Computed values

DFT-PBEsol run on Ti5RhSb3(0001) surface in P6_3/mcm finished: specific surface energy = 1.44 J m⁻²
DFT (r2SCAN) run on YFe3RhAs12 in P2_1/m finished: ε_elec from r2SCAN = 25.22
DFT (r2SCAN) run on Sr2La2CdZnTl2 in P-4m2 finished: shear modulus of elasticity = 23 GPa, E = 59 GPa
r2SCAN+rVV10 run on cristobalite-type BPO4 in I-4, temperature: 300 finished: lattice thermal conductivity along the most conductive direction at 300 K (BTE, r2SCAN) = 60.14 W m-1 K-1, Tr(κ_L)/3 of the isotopically pure material at 300 K (BTE, r2SCAN functional) = 58.20 W m-1 K-1, four-phonon scattering fraction for heat-carrying modes at 300 K from the Boltzmann transport equation with r2SCAN = 7.6 %, mean free path above which phonons carry half of the heat at 300 K (Boltzmann transport, r²SCAN) = 56.0 nm, phononic thermal conductivity κ_ph parallel to the crystallographic a axis at 300 K from the BTE at the r2SCAN level = 60.14 W m-1 K-1, κ_ph(300 K) parallel to b from the Peierls–Boltzmann equation at the r²SCAN level = 60.14 W m-1 K-1
DFT (r2SCAN) run on Sr6La3Ga2GeV6O27(20-21) surface in P-31m finished: specific surface energy = 1.10 J m⁻²
DFT (r2SCAN) run on Sc2SbBr2 in P-3m1, (0001) surface finished: vacuum work function = 3.80 eV
r2SCAN+rVV10 run on half-Heusler HfIrSb finished: K_0 = 174 GPa
DFT (r2SCAN) run on zinc-blende CdO, temperature: 300 finished: four-phonon scattering fraction for heat-carrying modes at 300 K from the Boltzmann transport equation with r2SCAN = 20.4 %, mean free path above which phonons carry half of the heat at 300 K (Boltzmann transport, r²SCAN) = 32.9 nm, r2SCAN gain in phonon thermal conductivity at 300 K with all elements monoisotopic = 3.6 %
r2SCAN, of the electrons alone, at long wavelengths run on Na3SbSeS3 in R3c finished: birefringence = 0.094, refractive index (RI) = 2.139
DFT (r2SCAN) run on PdH4 in I4/mmm finished: atomic volume = 6.8 A^3/atom
DFT (r2SCAN) run on NdCrOS2 in C2/m finished: shear modulus of elasticity = 63 GPa, E = 161 GPa
hybrid DFT (HSE06) run on Ca2ScNbO6 in P2_1/c finished: calculated band gap E_g = 4.91 eV
r2SCAN+rVV10 run on Mg5Zn(NO3)(OH)7F4 in P2_1 finished: magnetic moment = 0.00 μB per atom
hybrid DFT (HSE06) run on WBO3 in R-3c, temperature: 300, grain: 20 finished: relative contribution of four-phonon processes to the scattering of heat-carrying modes at 300 K, from the Boltzmann transport equation with HSE06 = 3.0 %, Λ at κ_cum/κ_L = 0.5 (HSE06 phonon BTE, 300 K) = 75.0 nm
derived from AMSET without the carriers' screening of phonons (r2SCAN's bands fitted to HSE06's, with spin-orbit coupling), and from the phonons' Boltzmann equation (r2SCAN+rVV10) run on stannite Cu2HgSiTe4 in I-42m finished: maximum p-type thermoelectric figure of merit at 300 K (calculated κ_L) = 0.15
hybrid DFT (HSE06) run on Rb2Hg2ZnSnSb4 in P2_12_12 finished: magnetic moment = 0.00 μB per atom